When the etch step *Ga + *OH + HF(g) + HF(g) → *Ga-F + HF(g) + H2O(g) (HF turning OH into H2O, with a second HF as the proton's relay) on GaN (0001) face bearing H₂O on one in four first-layer Ga atoms and OH on all the others (1.05 nm² surface cell) is calculated with r2SCAN+rVV10 (remark: the polar slab has an unscreened field; the surface is metastable, as it has a lower form), the Ga-F distance in the product between the atoms that were meant to bond is 3.45 angstrom.